DFT (r2SCAN) run on cubic O8Pd6Th in No. 225 finished: shear modulus μ = 33 GPa, elastic modulus = 93 GPa